Simulation summary

Compound; Space group; Case; Theory; Remark; Result
diamond cubic silicon; -; Bi–S complex (BiSi–SSi), charge 0, spin 1/2, about Cs symmetry, nucleus: Si with 4 Si at 2.36 to 2.37 Å, 5.87 Å from the atom with the most spin, mean of 2 alike; PBEsol on HSE06 geometries; probably depends on the cell's size; spin-up minus spin-down electron count in the atom's Voronoi cell 0.007 electrons
Mo; Im-3m; ordered alloy with Fe on 1 of 16 Mo sites, neutral Mo15Fe cell of symmetry Pm-3m; r2SCAN meta-GGA; good to about 1 Å³; volume difference from the pure host crystal per iron atom -2.9 Å^3